DFT results

TiSnO4 [I-4m2] (+1.5% biaxial strain in the (001) plane) was studied in DFT (r2SCAN), where its (001) out-of-plane strain equals -1.800 %.

Within DFT (r2SCAN), HgZnTe2 [P-4m2] (-3% biaxial strain in the (001) plane) is found to have a (001) out-of-plane strain of 3.556 %.

Within DFT (r2SCAN), TiPt6Pd [P4/mmm] (-2% biaxial strain in the (001) plane) is found to have a (001) out-of-plane strain of 2.403 %.

SrNi2Si2 [I4/mmm] (-3.6% biaxial strain in the (001) plane) was studied in DFT (r2SCAN), where its (001) out-of-plane strain equals 5.236 %.

Ag2BaSe4Si [I-42m, no. 121] (+0.5% (001) biaxial strain) was studied in hybrid DFT (HSE06), where its (001) out-of-plane strain equals -0.715 %.

Within DFT (r2SCAN), Ruddlesden-Popper barium orthostannate [I4/mmm, no. 139] (-0.8% (001) biaxial strain) is found to have a (001) out-of-plane strain of 0.606 %.

BiLiOSe [P4/nmm, no. 129] (-2.25% (001) biaxial strain) was studied in DFT (r2SCAN), where its (001) out-of-plane strain equals 1.949 %.

Within DFT (r2SCAN), Pt3Pd [I4/mmm] (-1.5% biaxial strain in the (001) plane) is found to have a (001) out-of-plane strain of 2.195 %.

AlBO4Zn [I-4, no. 82] (-1.6% (001) biaxial strain) was studied in DFT (r2SCAN), where its (001) out-of-plane strain equals 2.108 %.

Within hybrid DFT (HSE06), Ba2OP2Sr2 [I4/mmm, no. 139] (+2% (001) biaxial strain) is found to have a (001) out-of-plane strain of -1.018 %.

Ni8Sn [I4/mmm, no. 139] (-3% (001) biaxial strain) was studied in DFT (r2SCAN), where its (001) out-of-plane strain equals 3.385 %.

Al3MnRh2 [P4/mmm, no. 123] (-0.75% (001) biaxial strain) was studied in DFT (r2SCAN), where its (001) out-of-plane strain equals 0.803 %.

Within DFT (r2SCAN), ordered TlCd0.5Zn0.5F3 [P4/mmm, no. 123] (+1.2% (001) biaxial strain) is found to have a (001) out-of-plane strain of -0.887 %.

Ga2TaTi4V [I4/mmm, no. 139] (-2% (001) biaxial strain) was studied in DFT (r2SCAN), where its (001) out-of-plane strain equals 4.290 %.

CoTa2 [I4/mcm, no. 140] (-2% (001) biaxial strain) was studied in DFT (r2SCAN), where its (001) out-of-plane strain equals 1.546 %.

Within DFT (r2SCAN), Ba2O6RuSr [I4/m, no. 87] (-1.5% (001) biaxial strain) (remark: not the ground state) is found to have a (001) out-of-plane strain of 1.153 %.

Au2Nb3 [I4/mmm, no. 139] (-1.2% (001) biaxial strain) was studied in DFT (r2SCAN), where its (001) out-of-plane strain equals 1.238 %.

Within DFT (r2SCAN), AgAlS4Sn [I-4, no. 82] (-0.8% (001) biaxial strain) is found to have a (001) out-of-plane strain of 1.030 %.

ordered PbSe0.5Te0.5 [P4/nmm, no. 129] (+0.8% (001) biaxial strain) was studied in hybrid DFT (HSE06), where its (001) out-of-plane strain equals -0.100 %.

Within DFT (r2SCAN), Au3LiY4 [P4/mmm, no. 123] (+1.2% (001) biaxial strain) is found to have a (001) out-of-plane strain of -1.057 %.

chalcopyrite zinc tin phosphide (+2% (001) biaxial strain) was studied in DFT (PBEsol), where its (001) out-of-plane strain equals -2.002 %.

Within DFT (r2SCAN), LiS2Y [I41/amd, no. 141] (+0.8% (001) biaxial strain) is found to have a (001) out-of-plane strain of -0.625 %.

Within DFT (PBEsol), Al2Fe3Ga [P4/mmm, no. 123] (-2.4% (001) biaxial strain) is found to have a (001) out-of-plane strain of 2.938 %.

Within DFT (r2SCAN), CuTe2Tl [I-42d, no. 122] (-1% (001) biaxial strain) is found to have a (001) out-of-plane strain of 1.219 %.

Within hybrid DFT (HSE06), F4Rb2V [I4/mmm, no. 139] (+1% (001) biaxial strain) is found to have a (001) out-of-plane strain of -0.567 %.

Within hybrid DFT (HSE06), AlAs2B [P-4m2, no. 115] (-0.75% (001) biaxial strain) is found to have a (001) out-of-plane strain of 0.480 %.

Within DFT (r2SCAN), copper indium diselenide [P-4m2, no. 115] (-3% (001) biaxial strain) is found to have a (001) out-of-plane strain of 3.855 %.

CaIr2Zr2 [I4/mmm, no. 139] (-1.5% (001) biaxial strain) was studied in DFT (r2SCAN), where its (001) out-of-plane strain equals 1.563 %.

Within DFT (r2SCAN), RbMgTlF4 [I4mm] (-2.4% biaxial strain in the (001) plane) is found to have a (001) out-of-plane strain of 2.225 %.

ordered ZnSn0.5Si0.5As2 [I-42m, no. 121] (+1.6% (001) biaxial strain) was studied in hybrid DFT (HSE06), where its (001) out-of-plane strain equals -1.517 %.

Within DFT (r2SCAN), CsRbCaCl4 [I4mm] (+2.4% biaxial strain in the (001) plane) is found to have a (001) out-of-plane strain of -1.146 %.

Within DFT (r2SCAN), Rh5Zn [P4/mmm] (+1.6% biaxial strain in the (001) plane) is found to have a (001) out-of-plane strain of -1.909 %.